Simulation summary

| Compound | System | Method | Remark | Log10 of the net rate per site in s⁻¹, ignoring competing reactions (150 °C) | Log10 of the net rate per site in s⁻¹, ignoring competing reactions (250 °C) | Log10 of the net rate per site in s⁻¹, ignoring competing reactions (350 °C) |
|---|---|---|---|---|---|---|
| Mo(110), with half a layer of O in threefold hollows (2×1) | reaction Hf(NMe2)4 → C8H23HfN4* + H* (by C-H scission, on the surface's metal atoms; Hf(NMe2)4 = tetrakis(dimethylamido)hafnium) at a full inhibitor layer of butanethiol (bound by BuSH → C4H9S* + ½ H2; 5.0 per nm²), less one molecule per cell,, 1.82 nm² cell, gas at 10 Pa | transition-state theory on optB88-vdW//r2SCAN+rVV10 | not checked against measurements; a product has no bond to the surface, and might desorb; an unconfirmed saddle; assumes that the H is carried off; the inhibitors move aside, over an unknown barrier; the reference layer relaxed to a lower form; with estimated vibrations | -16.1 | -14.5 | -13.3 |